Computed values

rubidium scandium titanium oxide RbScTiO4 (I4mm)
functional: GGA-PBEsol
lowest optical-branch frequency at the BZ center (negative for an imaginary mode): -243.8 1/cm
mean electronic dielectric constant ε∞: 4.461

scandium germanide ScGe (Fm-3m)
functional: PET-MAD-S 1.6 (machine-learned potential)
volume per atom: 21 Å³/atom

lead zirconium tin oxide Pb3ZrSn2O9 (Cmmm)
functional: r2SCAN meta-GGA
volume per atom: 14 Å³/atom

CsKAgInCl6 (P4_2/mmc)
functional: PET-OMat-S (machine-learned potential)
volume per atom: 30 Å³/atom

titanium tantalum silicide TiTaSi4 (F222), under biaxial strain of -1.5% in the (001) plane
functional: GGA-PBE
near-Fermi-level density of states (DOS, window half-width ≈ 0.2 eV): 0.274 states/eV per atom
elastic strain energy: 7.711 meV atom⁻¹
average in-plane stress (tensile positive): -5.619 GPa

Ca4ZnO5 (I4/mmm), -1.5% uniaxial strain along [001]
functional: GGA-PBE
average lateral strain: 0.401 %

Ta3NbCo8 (R3m), +3% biaxial strain in the (0001) plane
functional: GGA-PBE
near-Fermi-level density of states (DOS, window half-width ≈ 0.4 eV): 1.553 states/eV per atom
spin polarisation in the vicinity of the Fermi level: -14.51 %
maximum local spin moment: 0.719 Bohr magnetons
average in-plane stress (tensile positive): 11.67 GPa

In5AlP5As (P3m1), +2.4% uniaxial strain along [1-100]
functional: r2SCAN meta-GGA
effective mass of electrons: 0.08 m_e

NbMo3S4Se4 (Pm)
functional: AM05
calculated Eg: 0.0 eV

intermetallic Ba3Sn2 (P4_32_12), uniaxial strain ε = -1% along [001]
functional: r2SCAN meta-GGA
average lateral strain: 0.281 %

bismuth scandium aluminum oxide Bi2ScAlO6 (P4/mmm)
functional: mBJ
remark: doubtful
hole effective mass (harmonic mean over directions): 1.562 m_e

LuIn2Al (P4/mmm)
functional: PW91
elastic tensor component C44: 29.74 GPa
Poisson's ratio (Voigt–Reuss–Hill average): 0.287
longitudinal wave speed cL in a polycrystal: 3.563 km s⁻¹
polycrystalline shear wave velocity: 1.948 km s⁻¹
Debye temperature ΘD from the average sound velocity: 229.1 K